Calculated properties

| Formula | Case | Functional | Remark | log10 of the reactive sticking probability at 300 °C, assuming no blocking by the layer |
|---|---|---|---|---|
| CH$_3$CH$_2$I* → C$_2$H$_5$* + I* on Mo(110) precovered with 5.3 I/nm² | periodic surface cell of 1.12 square nanometres | harmonic transition-state theory on RPBE//rev-vdW-DF2 | any barrier to entering the layer is left out | -14.8 |